orthorhombic Hf₀.₅Zr₀.₅O₂ capacitor with TiN(111) electrodes, Ti atom (bonded to 3 N at 2.05 to 2.10 Å, 2 O at 2.27 to 2.32 Å and 1 Zr at 3.53 Å; in the electrode's outer plane that the polarization points towards) in a stack
functional: r2SCAN ΔSCF
remark: atoms' shifts narrowly missed their lab check; one small model of the interface; the stack's own moments are left out
core-level Ti 2p3/2 binding energy (from the Fermi level, calibrated to one measured line): 454.61 eV
core-level Ti 2p binding-energy shift (relative to the mean line inside the electrode): -0.50 eV

bare TiN(100) surface, surface Ti atom (bonded to 5 N, and to F of the adsorbate; level with the adsorbate-free surface's top heavy atom; one of 4 alike) beside the adsorbed product of the step MoF6 → MoF5* + F*, surface coverage 0.86 nm⁻²
functional: PBEsol ΔSCF on r2SCAN+rVV10 geometries
remark: its lab check passed, but had no case like this; the program warned about the relaxation's electronic state; may be in another magnetic state; its calibration, in a metal, may not carry over; the product may have lower forms; may include a change of magnetic state
core-level Ti 2p3/2 binding energy (from the Fermi level, calibrated to one measured line): 454.66 eV

bare, unpassivated (001) surface of the C54 polymorph of TiSi₂, surface Ti atom (bonded to 8 Si, and to Cl and Al of the adsorbate; 0.1 Å above the adsorbate-free surface's top heavy atom) beside reacted AlCl3 (inserted into a surface bond), surface coverage 0.64 nm⁻²
functional: RPBE ΔSCF on r2SCAN+rVV10 geometries
remark: its lab check passed, but had no case like this; the thin slab distorts; the surface is metastable, as it has a lower form; its calibration, in a metal, may not carry over; other products may be lower
core-level Ti 2p3/2 binding energy (from the Fermi level, calibrated to one measured line): 454.12 eV

hydroxylated anatase TiO2(001), with 4.7 terminal OH per nm², Ti atom (in C4H12N2Ti; bonded to 2 N, and to 3 O of the surface) of the adsorbed product of the step O-H* + O-Ti(NMe2)3* → (O)2Ti(NMe2)2* + HNMe2 (earlier: Ti(NMe2)4 binds at O-H and loses NMe2 as HNMe2), coverage 0.78 per nm²
functional: HSE06 ΔSCF on r2SCAN+rVV10 geometries
remark: its lab check passed, but had no case like this; the real surface's full reconstruction is left out; its calibration, in a metal, may not carry over; the product may have lower forms; less sure for a transition metal in a compound
core-level Ti 2p3/2 binding energy (from the vacuum level of the adsorbate-free surface, calibrated to one measured line): 462.43 eV

bare Si(100), with buckled dimers (p(2×2)), Ti atom (in Br3Ti; bonded to 3 Br, and to 4 Si of the surface) of reacted TiBr4 (split into Br3Ti (on Si) and Br (on Si)), coverage 0.85 per nm²
functional: PBEsol ΔSCF on r2SCAN+rVV10 geometries
remark: its lab check passed, but had no case like this; its calibration, in a metal, may not carry over; other products may be lower; less sure, as electrons probably drifted into a level that the hole pulls down; less sure for a transition metal in a compound
core-level Ti 2p3/2 binding energy (from the vacuum level of the adsorbate-free surface, calibrated to one measured line): 460.39 eV

bare Mo(110), Ti atom (in Cl2Ti; bonded to 2 Cl, and to 4 Mo of the surface) of reacted TiCl4 (split into Cl2Ti (on Mo) and 2 × Cl (on Mo)), coverage 0.89 per nm²
functional: RPBE ΔSCF on r2SCAN+rVV10 geometries
remark: its lab check passed, but had no case like this; its calibration, in a metal, may not carry over; other products may be lower; less sure for a transition metal in a compound
core-level Ti 2p3/2 binding energy (from the Fermi level, calibrated to one measured line): 454.15 eV

amorphous layers of HfO₂ and SiO₂ between TiN(001) contacts with 1.7 × 10¹⁴ cm⁻² of additional oxygen, Ti atom (bonded to 5 N at 1.91 to 2.21 Å; 2.0 Å from the defect's centre; in the electrode's outer plane against the amorphous HfO2) at an O vacancy (2.1 Å into the amorphous HfO2 from the electrode's outer plane) in a stack
functional: PBEsol ΔSCF on r2SCAN geometries
remark: atoms' shifts narrowly missed their lab check; one small model of the interface; includes a wider rearrangement of the stack; atoms move off their sites
core-level Ti 2p3/2 binding energy (from the Fermi level, calibrated to one measured line): 455.74 eV
core-level Ti 2p binding-energy shift (relative to the mean line inside the electrode without the defect): 0.17 eV
initial-state part of the Ti 2p shift (relative to the mean line inside the electrode without the defect): -0.07 eV
final-state (screening) part of the Ti 2p shift (relative to the mean line inside the electrode without the defect): 0.24 eV

clean Ru(0001) surface, Ti atom (bonded to 4 N, and to Ru of the surface) of intact adsorbed Ti(NMe2)4, surface coverage 0.99 nm⁻²
functional: r2SCAN ΔSCF on r2SCAN+rVV10 geometries
remark: its lab check passed, but had no case like this; its calibration, in a metal, may not carry over; less sure for a transition metal in a compound
core-level Ti 2p3/2 binding energy (from the Fermi level, calibrated to one measured line): 455.01 eV

TiN(001)/a-HfO₂/TiN(001) stack with 5.2 extra O atoms per nm², Ti atom (bonded to 2 O at 1.91 to 1.94 Å and 5 N at 2.11 to 2.62 Å; 0.4 Å outside the electrode's outer plane) in a stack
functional: LAK ΔSCF on r2SCAN geometries
remark: atoms' shifts narrowly missed their lab check; one small model of the interface; the stack has a lower, rebuilt form
core-level Ti 2p3/2 binding energy (from the Fermi level, calibrated to one measured line): 456.10 eV
core-level Ti 2p binding-energy shift (relative to the mean line inside the electrode): 1.18 eV

bare (001) surface of monoclinic HfO₂, Ti atom (in Cl3Ti; bonded to 3 Cl, and to 2 O of the surface) of reacted TiCl4 (split into Cl3Ti (on Hf and O) and Cl (on Hf)), surface coverage 0.95 nm⁻²
functional: HSE06 ΔSCF on r2SCAN+rVV10 geometries
remark: its lab check passed, but had no case like this; the surface is metastable, as it has a lower form; its calibration, in a metal, may not carry over; other products may be lower; less sure, as electrons probably drifted into a level that the hole pulls down; less sure for a transition metal in a compound
core-level Ti 2p3/2 binding energy (from the vacuum level of the adsorbate-free surface, calibrated to one measured line): 463.46 eV

hydroxylated α-Al2O3(0001), with 15.3 bridging OH per nm², Ti atom (bonded to 4 I, and to 3 O of the surface) of intact adsorbed TiI4, coverage 0.73 per nm²
functional: PBEsol ΔSCF on r2SCAN+rVV10 geometries
remark: its lab check passed, but had no case like this; its calibration, in a metal, may not carry over; less sure, as electrons probably drifted into a level that the hole pulls down; less sure for a transition metal in a compound
core-level Ti 2p3/2 binding energy (from the vacuum level of the adsorbate-free surface, calibrated to one measured line): 460.97 eV

hydroxylated α-cristobalite SiO₂(101) (single silanols, 4.9 OH/nm²), Ti atom (bonded to 4 F, and to 2 O of the surface) of intact adsorbed TiF4, surface coverage 0.61 nm⁻²
functional: HSE06 ΔSCF on r2SCAN+rVV10 geometries
remark: its lab check passed, but had no case like this; its calibration, in a metal, may not carry over; less sure, as electrons probably drifted into a level that the hole pulls down; less sure for a transition metal in a compound
core-level Ti 2p3/2 binding energy (from the vacuum level of the adsorbate-free surface, calibrated to one measured line): 466.26 eV